Calculated properties

* distorted, bare (100) slab of cubic TaN, surface Ta atom (bonded to 5 N, and to C of the adsorbate; 0.5 Å below the adsorbate-free surface's top heavy atom; one of 2 alike) beside intact adsorbed pyrrole, adsorption density 0.65 nm⁻²: r2SCAN ΔSCF on r2SCAN+rVV10 geometries (remark: its lab check passed, but had no case like this; the thin slab distorts; the surface is metastable, as it has a lower form; the slab is probably too thin, so it may be 0.4 eV off; its calibration, in a metal, may not carry over) Ta 4f7/2 binding energy (referenced to the Fermi level, calibrated to one measured line) 23.75 eV
* diamond cubic Si (Fd-3m), Pt on Si's site next to Sb on Si's site, charge -1, atom: Sb with 3 Si at 2.53 to 2.54 Å and 1 Pt at 2.55 Å, part of the defect: HSE06 ΔSCF on r2SCAN geometries (remark: such values missed their lab check, which had only other elements; the ground state's spin is unsure; one k-point can split like atoms by about 0.3 eV) Sb 3d XPS chemical shift vs. Sb on the Si site (q = +1) -1.28 eV
* the gas-phase protolysis Ta((CH3)3CN)(N(CH3)2)3 + H2O2 → Ta((CH3)3CN)(N(CH3)2)2(OOH) + HN(CH3)2: ωB97M-V//ωB97X-D3(BJ) (remark: this method missed its lab check on transition metals' reaction enthalpies) enthalpy change from reactants to products at 298 K -65.4 kJ/mol, free enthalpy of reaction ΔrG at 100 °C and 1 bar -68.9 kJ/mol, free enthalpy of reaction ΔrG at 200 °C and 1 bar -70.3 kJ/mol, free enthalpy of reaction ΔrG at 300 °C and 1 bar -71.6 kJ/mol, free enthalpy of reaction ΔrG at 400 °C and 1 bar -73.0 kJ/mol
* gallium zinc oxide (amorphous, 1 Ga per 5 Zn), O atom (bonded to 4 Zn; 3.39 Å from the defect) at interstitial H (charge -1; as a hydroxyl; nearest metals Zn at 2.3 Å, Zn at 2.4 Å, Zn at 2.6 Å, Ga at 2.6 Å and Zn at 2.6 Å): r²SCAN (remark: not checked against measurements; a learned potential made the glass; metals trap two of the electrons, and in HSE06 such forms are almost never as stable as charge +1; includes a lasting rearrangement of the glass; without the cell's charged background, about 0.2 eV higher per unit of positive charge; with the core hole its sign may differ) O 1s BE shift (initial state only) vs. mean O BE of the defect-free film 0.26 eV, O 1s binding energy shift in the initial-state approximation, relative to the same atom without the defect 0.10 eV
* CH₃NH₂(ads) → CH₂NH₂(ads) + H(ads) on RuAl(110) with mixed Al/Ru termination: optB88-vdW//rev-vdW-DF2 (remark: the same calculation in rev-vdW-DF2 missed its lab check) forward activation barrier from the adsorbed reactant 0.80 eV, saddle-point energy with respect to the gaseous reactant -0.44 eV
* gaseous Ta(CH3CH(CH3)O)Br4: ωB97X-D3(BJ) dipole moment 4.83 D
* monoclinic HfO₂ (P2₁/c, No. 14), point defect Cd_{Hf}, charge -1, spin 1/2, about C1 symmetry, nucleus: Hf with 7 O at 2.04 to 2.25 Å, 2.13 Å from the atom with the most spin: DD-PBE0 on HSE06 geometries (remark: this charge is never the stable one) Voronoi spin population of the atom -0.008 electrons
* IrSi (Pnma, No. 62), point defect Au_{Si}: optB86b-vdW on r2SCAN geometries (remark: not checked against measurements) Au impurity formation energy, referenced to bulk Au and bulk Si 3.20 eV